First-principles data

orthorhombic Ta$_{5}$W (space group No. 65) / BEEF-vdW / computed bandgap energy 0.00 eV
monoclinic V$_{2}$SeS$_{3}$H$_{2}$ (space group No. 6) / r²SCAN+D3(BJ) / E$_{f}$ -0.73 eV per atom
Sr2CrN3 (space group P-1), (001) surface, 6.0 Å film / r2SCAN / computed E$_{g}$^dir 1.631 eV
tetragonal Y$_{2}$Pt$_{2}$In (100) (space group No. 127), d$_{slab}$ = 7.7 Å / WC / workfunction 2.85 eV
tetragonal ScZr$_{2}$Zn$_{3}$ (space group No. 123) / PET-MAD-S 1.6 (machine-learned potential) / mean atomic volume 18.4 Å³/atom
trigonal CoAl$_{3}$ (space group No. 164) / HSE06 / electronic density of states near the Fermi level (within about 0.2 eV) 0.323 states/eV per atom / near-E$_{F}$ spin polarization -15.55 % / largest atomic spin magnetic moment 1.421 Bohr magnetons
In3Te (space group R-3m), neutral C interstitial, 28-atom cell, from the pure elements / SevenNet-0 (machine-learned potential) / energy of formation 2.61 eV
TiMnPtAl (space group F-43m), (110) surface, 6.3 Å film / LDA / largest atomic spin magnetic moment 3.828 Bohr magnetons
La8Ag2Al (space group C2/m), (110) surface, 9.8 Å film / r²SCAN-L / workfunction 2.71 eV
NbAs2 (space group C2/m), Mn substituting for Nb, 1 in 16 / PBEsol0 / computed E$_{LUMO}$ − E$_{HOMO}$ 0.000 eV / net magnetic moment of the simulation cell (spin only) 2 Bohr magnetons / largest atomic spin magnetic moment 3.803 Bohr magnetons
FeCo4Ni (space group P3m1), (11-20) surface, 7.4 Å film / r2SCAN (remark: doubtful: the cells may differ in a second way, such as a distortion that only some of them made, so their differences needn't come from the stated change) / surface energy γ 2.34 J/m^2
tetragonal Ru$_{2}$CoCuAl$_{4}$ (110) (space group No. 99), d$_{slab}$ = 6.3 Å / HISS / electronic density of states near the Fermi level (within about 0.2 eV) 0.253 states/eV per atom / near-E$_{F}$ spin polarization 16.07 % / largest atomic spin magnetic moment 1.808 Bohr magnetons
orthorhombic LaNi$_{2}$Al$_{5}$ (010) (space group No. 71), d$_{slab}$ = 7.0 Å / HSE06 / workfunction 3.89 eV
trigonal In$_{3}$Sb$_{2}$ (10-10) (space group No. 164), d$_{slab}$ = 8.5 Å / r²SCAN+SOC (remark: doubtful) / workfunction 4.39 eV
trigonal Mg$_{6}$Rh$_{2}$Pd (space group No. 164) / HSE06 (remark: doubtful: it includes the strain energy of another functional's geometry) / E$_{f}$ -0.54 eV per atom
CaZnAsCl, Te$_{Cl}$ in a sheet, 1/8 substitution / r2SCAN (remark: doubtful: the moment doesn't fit the electron count, so bands are partly filled on this k-mesh) / net magnetic moment of the simulation cell (spin only) 0.556 Bohr magnetons / largest atomic spin magnetic moment 0.124 Bohr magnetons
orthorhombic Rb$_{3}$TaSe$_{3}$Te (space group No. 36) / r2SCAN / electron band mass 1.04 m_e
tetragonal BaGa (100) (space group No. 139), d$_{slab}$ = 11.0 Å / HSE06 / workfunction 3.09 eV
rhombohedral Ga$_{4}$Al$_{3}$P$_{2}$As$_{5}$ (space group No. 160), In$_{Ga}$ (site 3 of 4), 1/12 substitution / HSE06 (remark: doubtful: it includes the strain energy of another functional's geometry) / energy of substitution 0.44 eV
monoclinic Y$_{2}$CoIr$_{2}$Rh (space group No. 12) / HSE06 / mean atomic volume 16.8 Å³/atom
monoclinic ordered Rh$_{2}$Al$_{0.5}$Ga$_{1.5}$Ge (space group No. 8) / r2SCAN / Ga–neighbour distance averaged over the 11 closest atoms 2.788 Å / Al–neighbour distance averaged over the 11 closest atoms 2.768 Å
orthorhombic NaCNS (space group No. 62), P$_{S}$, 1/8 substitution / r2SCAN / energy of substitution 2.23 eV
hexagonal TiMoS$_{4}$ (space group No. 187), vanadium on the Ti site, 1/4 substitution / rev-vdW-DF2 / unit-cell parameter a 3.221 Å / lattice parameter c 12.09 Å / mean distance between the dopant and its 6 nearest neighbours 2.361 Å / volume change per atom -1.388 %
tetragonal Ti$_{2}$NbZn (100) (space group No. 139), d$_{slab}$ = 3.9 Å / HSE06 (remark: doubtful: it includes the strain energy of another functional's geometry) / surface energy γ 1.83 J/m^2